Simulation summary

Formula & Space group & Theory & Calculated band gap [eV] \\
\hline
monoclinic C4H3O2N2I & P21, no. 4 & HSE & 4.07 \\
trigonal Zr8C3As2N3 & P-3m1, no. 164 & r²SCAN & 0.00 \\
Ba2HfTaS6 & R-3m & HSE & 0.20 \\
triclinic C2H10CeCl3O3 & P-1, no. 2 & HSE & 4.66 \\
triclinic MgSe2O7 & P-1, no. 2 & HSE & 5.28 \\
monoclinic RbInCr2O8 (rubidium indium chromium oxide) & C2/m, no. 12 & HSE & 3.93 \\
monoclinic intermetallic ScAgAu4 & C2/m, no. 12 & HSE & 0.00 \\
K2Zn(NH2)4 & P-1 & HSE & 3.53 \\
monoclinic Pb4SeCl6 & Cm, no. 8 & HSE & 2.85 \\
FeNi5Al2 & Pbam & r²SCAN & 0.00 \\
monoclinic RbEuPSe4 & P21/m, no. 11 & HSE & 1.55 \\
monoclinic Ba4SnI4 (barium tin iodide) & C2/m, no. 12 & HSE & 0.58 \\